Ti2AuZn2 (#127) | DFT-r2SCAN | plasma frequency: 2.18 eV | rms Fermi velocity: 2.16 ×10⁵ m/s | resistivity times mean free path: 24.6 ×10⁻¹⁶ Ω m² | lowest plasma frequency: 1.51 eV | highest plasma frequency: 3.11 eV | resistivity times mean free path along best axis: 13.1 ×10⁻¹⁶ Ω m²
HfFeAl4 (#51) | DFT-r2SCAN | plasma frequency: 2.34 eV | rms Fermi velocity: 2.97 ×10⁵ m/s | resistivity times mean free path: 29.6 ×10⁻¹⁶ Ω m² | lowest plasma frequency: 1.77 eV | highest plasma frequency: 2.69 eV | resistivity times mean free path along best axis: 23.7 ×10⁻¹⁶ Ω m²
Ba2NiPt3Sb4 (P-4m2) | DFT-r2SCAN | plasma frequency: 3.89 eV | rms Fermi velocity: 4.92 ×10⁵ m/s | resistivity times mean free path: 17.4 ×10⁻¹⁶ Ω m² | lowest plasma frequency: 2.40 eV | highest plasma frequency: 4.46 eV | resistivity times mean free path along best axis: 13.2 ×10⁻¹⁶ Ω m²
Ti5Ir6In (#65) | DFT-r2SCAN | plasma frequency: 3.85 eV | rms Fermi velocity: 3.88 ×10⁵ m/s | resistivity times mean free path: 13.8 ×10⁻¹⁶ Ω m² | lowest plasma frequency: 2.77 eV | highest plasma frequency: 5.33 eV | resistivity times mean free path along best axis: 7.74 ×10⁻¹⁶ Ω m²
Mg5In8Sn (#82) | DFT-r2SCAN | plasma frequency: 3.78 eV | rms Fermi velocity: 6.17 ×10⁵ m/s | resistivity times mean free path: 23.4 ×10⁻¹⁶ Ω m² | lowest plasma frequency: 3.71 eV | highest plasma frequency: 3.81 eV | resistivity times mean free path along best axis: 22.9 ×10⁻¹⁶ Ω m²
MgMnSn4 (#140) | DFT-r2SCAN | plasma frequency: 4.08 eV | rms Fermi velocity: 5.69 ×10⁵ m/s | resistivity times mean free path: 17.7 ×10⁻¹⁶ Ω m² | lowest plasma frequency: 3.94 eV | highest plasma frequency: 4.34 eV | resistivity times mean free path along best axis: 16.6 ×10⁻¹⁶ Ω m²
Ca3Mg2Zn2 (#12) | DFT-r2SCAN | plasma frequency: 4.48 eV | rms Fermi velocity: 5.72 ×10⁵ m/s | resistivity times mean free path: 15.2 ×10⁻¹⁶ Ω m² | lowest plasma frequency: 4.16 eV | highest plasma frequency: 4.92 eV | resistivity times mean free path along best axis: 13.2 ×10⁻¹⁶ Ω m²
La8P3Se5 (R-3m) | r2SCAN+rVV10 | plasma frequency: 3.38 eV | rms Fermi velocity: 5.45 ×10⁵ m/s | resistivity times mean free path: 25.0 ×10⁻¹⁶ Ω m² | lowest plasma frequency: 3.09 eV | highest plasma frequency: 3.51 eV | resistivity times mean free path along best axis: 23.4 ×10⁻¹⁶ Ω m²
ZrPd6Zn5 (#65) | DFT-r2SCAN | plasma frequency: 4.24 eV | rms Fermi velocity: 6.09 ×10⁵ m/s | resistivity times mean free path: 17.4 ×10⁻¹⁶ Ω m² | lowest plasma frequency: 2.72 eV | highest plasma frequency: 5.49 eV | resistivity times mean free path along best axis: 10.6 ×10⁻¹⁶ Ω m²
NdPtIn (#189) | DFT-r2SCAN | plasma frequency: 3.52 eV | rms Fermi velocity: 3.55 ×10⁵ m/s | resistivity times mean free path: 17.0 ×10⁻¹⁶ Ω m² | lowest plasma frequency: 3.04 eV | highest plasma frequency: 4.32 eV | resistivity times mean free path along best axis: 11.1 ×10⁻¹⁶ Ω m²
Mg13Al16 (I-43m) | DFT-r2SCAN | plasma frequency: 3.92 eV | rms Fermi velocity: 5.19 ×10⁵ m/s | resistivity times mean free path: 18.7 ×10⁻¹⁶ Ω m²
Ni2IrB (Cmcm) | DFT-r2SCAN | plasma frequency: 3.93 eV | rms Fermi velocity: 2.80 ×10⁵ m/s | resistivity times mean free path: 10.1 ×10⁻¹⁶ Ω m² | lowest plasma frequency: 3.60 eV | highest plasma frequency: 4.24 eV | resistivity times mean free path along best axis: 8.97 ×10⁻¹⁶ Ω m²